{"compound": "uptake of one C₄H₆O₆ molecule by [Ru(OH)₄(H₂O)₂](aq) to produce [Ru(C₄H₃O₆)(OH)(H₂O)₂](aq) with loss of 3 H₂O", "system": "ligand, in any protonation state: L-tartrate", "method": "ωB97M-V/SMD//B3LYP-D4 with 12 explicit outer waters", "remark": "not checked against measurements, and ωB97M-V/SMD's mean absolute error on binding constants is 2.5 log units", "log K at 25 °C": 6.7, "standard reaction Gibbs energy at 25 °C [kJ/mol]": -38.0}
{"compound": "aqueous-phase complexation reaction Ru(OH)₄(H₂O)₂ + HSO₄⁻ + H⁺ ⇌ RuO(SO₄)(H₂O)₄ + H₂O", "system": "ligand, in any protonation state: sulfate", "method": "PBE0-D3(BJ)/SMD//B3LYP-D4 with no outer waters and a literature proton hydration energy", "remark": "not checked against measurements, and ωB97M-V/SMD's mean absolute error on binding constants is 9.3 log units", "log K at 25 °C": 8.9}
{"compound": "uptake of one C₃H₄O₄ molecule by [Ru(OH)₄(H₂O)₂](aq) to produce [RuO(C₃H₂O₄)(H₂O)₃](aq) with loss of 2 H₂O", "system": "ligand, in any protonation state: malonate", "method": "r2SCAN-D4/SMD//B3LYP-D4 with 12 explicit outer waters", "remark": "not checked against measurements, and ωB97M-V/SMD's mean absolute error on binding constants is 2.5 log units", "log K at 25 °C": 4.7}
{"compound": "the aqueous equilibrium [Ge(OH)4] + C6H6O3 ⇌ [Ge(C6H5O3)(OH)3(H2O)]", "system": "ligand, in any protonation state: maltolate", "method": "r2SCAN-D4/SMD//B3LYP-D4 with 12 explicit outer waters", "remark": "not checked against measurements, and ωB97M-V/SMD's mean absolute error on binding constants is 2.5 log units", "log K at 25 °C": 7.4}